Simulation summary

| Formula | Space group | System | Method | Remark | Substitution energy [eV] |
|---|---|---|---|---|---|
| rhombohedral Hf<sub>2</sub>Ti<sub>2</sub>C<sub>3</sub>N | R-3m, #166 | Mn<sub>Ti</sub> defect, 1-in-8 replacement | SevenNet-0 (machine-learned potential) | - | 3.0 |
| rhombohedral ordered Ga<sub>0.5</sub>Al<sub>0.5</sub>P | R3m, #160 | Ge<sub>Al</sub> defect, 1-in-7 replacement | r2SCAN | - | 1.5 |
| tetragonal ordered Sc<sub>0.25</sub>Ga<sub>0.5</sub>Al<sub>0.25</sub>N | P-42m, #111 | Ge<sub>Sc</sub> defect, 1-in-4 replacement | PBEsol | - | 3.5 |
| trigonal ordered Si<sub>0.5</sub>Sn<sub>0.5</sub> | P3m1, #156 | Sb<sub>Sn</sub> defect (next to 3 Si and 1 Sn), 1-in-12 replacement | PBE | - | 0.6 |
| MgCuAs | P4/nmm | Te substituting for As, 1 in 8 | PBE+D3(BJ) | doubtful: it includes the strain energy of another functional's geometry | 0.9 |
| trigonal CrMo<sub>3</sub>C<sub>2</sub>N<sub>2</sub> | P-3m1, #164 | S<sub>N</sub> defect, 1-in-8 replacement | LAK | doubtful: it includes the strain energy of another functional's geometry | 1.6 |
| LiF | I4/mmm | Hg substituting for Li, under +0.5% of biaxial strain in the (001) plane, 1 in 16 | PBE | - | 6.6 |
| tetragonal LaNiBN | P4/nmm, #129 | Al<sub>Ni</sub> defect, 1-in-8 replacement | LDA | - | 0.9 |
| YSc2N3 | C2/m | S substituting for N (site 2 of 2), 1 in 15 | r2SCAN | doubtful: it includes the strain energy of another functional's geometry | 0.6 |
| Zr2NbCN2 | Imm2 | O substituting for N (site 2 of 2), 1 in 10 | r2SCAN | - | -1.6 |
| rhombohedral Li<sub>6</sub>SbBi | R-3m, #166 | Sn<sub>Bi</sub> defect, biaxially strained by -0.5% in the (0001) plane ({111} in cubic notation), substituted fraction 1/4 | PBE | doubtful: it includes the strain energy of another functional's geometry | 0.7 |
| C15 Mg<sub>2</sub>La | Fd-3m, #227 | Ag<sub>Mg</sub> defect, 1-in-16 replacement | r2SCAN | - | -0.2 |
| wurtzite CdS | P6<sub>3</sub>mc, #186 | Mg<sub>Cd</sub> defect, 1-in-18 replacement | r2SCAN+rVV10 | doubtful: it includes the strain energy of another functional's geometry | -1.7 |
| GaN | - | W<sub>Ga</sub> defect, +0.75% biaxial strain in the (0001) plane, 1/18 doping | PBE | - | 4.1 |
| tetragonal ZnGa<sub>2</sub>O<sub>4</sub> | I4<sub>1</sub>/amd, #141 | Mn<sub>Zn</sub> defect, 1-in-4 replacement | PBEsol | - | 0.5 |
| Al2B3As5 | Cm | S substituting for As (site 4 of 5), 1 in 15 | LDA | - | 0.8 |
| trigonal Mg<sub>2</sub>SnZn<sub>3</sub>S<sub>3</sub>Se<sub>3</sub> | P31m, #157 | Sb<sub>Se</sub> defect, 1-in-9 replacement | PBE+D3(BJ) | doubtful: it includes the strain energy of another functional's geometry | 2.2 |
| tetragonal HfCoNiSi<sub>2</sub> | I-4m2, #119 | Ga<sub>Si</sub> defect, 1-in-10 replacement | r2SCAN+rVV10 | doubtful: it includes the strain energy of another functional's geometry | 1.0 |
| tetragonal CuRh<sub>2</sub>Se<sub>4</sub> | I4<sub>1</sub>/amd, #141 | As<sub>Se</sub> defect, 1-in-16 replacement | PBEsol | - | 0.3 |
| LaO8ScTa2 | #1 | nitrogen-on-oxygen substitution (site 3 of 8), site fraction 1/16 | PBE | doubtful: it includes the strain energy of another functional's geometry | 5.1 |
| cubic KRbWCl<sub>6</sub> | F-43m, #216 | vanadium on the tungsten site, 1-in-4 replacement | PET-OMat-S (machine-learned potential) | - | -2.0 |
| hexagonal NbWSe<sub>4</sub> | P-6m2, #187 | vanadium on the tungsten site, 1-in-4 replacement | LDA | doubtful: it includes the strain energy of another functional's geometry | -0.2 |
| IrCuAl4 | I422 | Ni substituting for Ir, 1 in 4 | PBE | doubtful: it includes the strain energy of another functional's geometry | 0.7 |
| orthorhombic ordered Ga<sub>0.5</sub>Al<sub>0.5</sub>N | Pmn2<sub>1</sub>, #31 | Sn<sub>Ga</sub> defect, 1-in-8 replacement | PET-MAD-S 1.6 (machine-learned potential) | - | 1.7 |